We ran r2SCAN shifted to the HSE06 gap on rhombohedral CsTl(BH<sub>4</sub>)<sub>2</sub> [No. 166] and found that its absorption threshold for vertical transitions at α = 1 μm⁻¹ is 5.74 eV, its theoretical absorption edge offset above E<sub>g</sub> is 0.10 eV, its absorption threshold for vertical transitions at α = 10 μm⁻¹ is 5.91 eV, its 589 nm absorption coefficient due to k-conserving transitions is 0.00 per μm and its maximum theoretical PV efficiency for a 0.5-micrometer-thick absorber (direct absorption only) is 0.0 %. We ran r2SCAN+U shifted to the HSE06 gap on Na2Ba3Cr4F20 [P21/c] and found that its absorption threshold for vertical transitions at α = 1 μm⁻¹ is 5.66 eV, its theoretical absorption edge offset above E<sub>g</sub> is 0.19 eV, its absorption threshold for vertical transitions at α = 10 μm⁻¹ is 8.21 eV, its 589 nm absorption coefficient due to k-conserving transitions is 0.00 per μm and its maximum theoretical PV efficiency for a 0.5-micrometer-thick absorber (direct absorption only) is 0.0 %. We ran r2SCAN+rVV10 shifted to the HSE06 gap on monoclinic KC<sub>2</sub>N<sub>2</sub>I [No. 12] and found that its absorption threshold for vertical transitions at α = 1 μm⁻¹ is 5.83 eV, its theoretical absorption edge offset above E<sub>g</sub> is 0.34 eV, its absorption threshold for vertical transitions at α = 10 μm⁻¹ is 5.94 eV, its 589 nm absorption coefficient due to k-conserving transitions is 0.00 per μm and its maximum theoretical PV efficiency for a 0.5-micrometer-thick absorber (direct absorption only) is 0.0 %. We ran r2SCAN+rVV10 shifted to the HSE06 gap on monoclinic Cs<sub>2</sub>RbTlCl<sub>4</sub> (cesium rubidium thallium chloride) [No. 10] and found that its absorption threshold for vertical transitions at α = 1 μm⁻¹ is 5.16 eV, its theoretical absorption edge offset above E<sub>g</sub> is 0.20 eV, its absorption threshold for vertical transitions at α = 10 μm⁻¹ is 5.68 eV, its 589 nm absorption coefficient due to k-conserving transitions is 0.00 per μm and its maximum theoretical PV efficiency for a 0.5-micrometer-thick absorber (direct absorption only) is 0.0 %. When rhombohedral NaBaY(BO<sub>3</sub>)<sub>2</sub> [No. 148] is calculated with r2SCAN shifted to the HSE06 gap, the absorption threshold for vertical transitions at α = 1 μm⁻¹ is 6.59 eV, the theoretical absorption edge offset above E<sub>g</sub> is 0.96 eV, the absorption threshold for vertical transitions at α = 10 μm⁻¹ is 7.20 eV, the 589 nm absorption coefficient due to k-conserving transitions is 0.00 per μm and the maximum theoretical PV efficiency for a 0.5-micrometer-thick absorber (direct absorption only) is 0.0 %. We ran r2SCAN shifted to the HSE06 gap on tetragonal Li<sub>2</sub>PtF<sub>6</sub> (lithium platinum fluoride) [No. 136] and found that its absorption threshold for vertical transitions at α = 1 μm⁻¹ is 5.01 eV, its theoretical absorption edge offset above E<sub>g</sub> is 0.21 eV, its absorption threshold for vertical transitions at α = 10 μm⁻¹ is 5.27 eV, its 589 nm absorption coefficient due to k-conserving transitions is 0.00 per μm and its maximum theoretical PV efficiency for a 0.5-micrometer-thick absorber (direct absorption only) is 0.0 %. When tetragonal RbTlI<sub>2</sub> (rubidium thallium iodide) [No. 123] is calculated with r2SCAN+rVV10 shifted to the HSE06 gap, the absorption threshold for vertical transitions at α = 1 μm⁻¹ is 3.08 eV, the theoretical absorption edge offset above E<sub>g</sub> is 0.47 eV, the absorption threshold for vertical transitions at α = 10 μm⁻¹ is 3.86 eV, the 589 nm absorption coefficient due to k-conserving transitions is 0.00 per μm and the maximum theoretical PV efficiency for a 0.5-micrometer-thick absorber (direct absorption only) is 3.0 %. When BaPtH4 [Immm] is calculated with r2SCAN shifted to the HSE06 gap, the absorption threshold for vertical transitions at α = 1 μm⁻¹ is 3.25 eV, the theoretical absorption edge offset above E<sub>g</sub> is 0.34 eV, the absorption threshold for vertical transitions at α = 10 μm⁻¹ is 3.57 eV, the 589 nm absorption coefficient due to k-conserving transitions is 0.00 per μm and the maximum theoretical PV efficiency for a 0.5-micrometer-thick absorber (direct absorption only) is 2.2 %.